Calculated properties

| formula | space group | system | functional | result |
|---|---|---|---|---|
| NiMnP2O7 | C2 | - | HSE06 | largest atomic moment 4.24 μB; magnetisation 0.00 T; lead of parallel spins over the best other order -2 meV per magnetic atom |
| BaHCl3 | P21/c | - | r2SCAN+rVV10 | density 3.20 g/cm³; energy above competing phases 41 meV/atom; cohesive energy 3.73 eV/atom |
| Pt5Ge2 | C2/c | (1 0 0)-oriented surface | the study of adsorption in BEEF-vdW (on RPBE's structures) | spread of the adsorption energy of O over BEEF-vdW's ensemble 0.41 eV; spread of the adsorption energy of CO over BEEF-vdW's ensemble 0.15 eV; spread of the adsorption energy of O less that of CO over BEEF-vdW's ensemble 0.49 eV |
| Ag3Pd2Sr | P6/mmm | (20-21)-oriented surface | r2SCAN | surface energy 1.0 J/m2 |
| eta2-AlCu | C2/m | (0 1 0)-oriented surface, slab: large | BEEF-vdW, on RPBE's structures | adsorption energy of Cl by BEEF-vdW -1.61 eV; adsorption energy of OH by BEEF-vdW -1.65 eV; adsorption energy of Cl less that of OH by BEEF-vdW 0.047 eV |
| ferroelectric TaLiO3 | R3c | - | derived from HSE06, and from the study of self-trapping (r2SCAN, with the carrier's self-interaction removed), with any spin-orbit correction | computed band gap, with any spin-orbit shift, less the depth of the self-trapped electron's level 4.40 eV |
| Ag5Sr | P6/mmm | - | r2SCAN | net magnetic moment 0.0 μB/atom |
| Ga2Sr3O6 | P21 | - | r2SCAN | density 4.31 g/cm³; energy above competing phases 95 meV/atom; cohesive energy 5.10 eV/atom |